{"compound": "Ir(111) on InTaO4(−111) (wolframite structure)", "method": "r2SCAN+rVV10 with HSE06 band edges", "n-type Schottky barrier height [eV]": 2.53}
{"compound": "Cmcm HfTe5(010) on R-3c AlF3(0001)", "method": "r2SCAN+rVV10 with HSE06 band edges", "remark": "this method failed a lab check: a barrier's change between two metals on one substrate", "n-type Schottky barrier height [eV]": 1.31, "p-type Schottky barrier height [eV]": 9.44}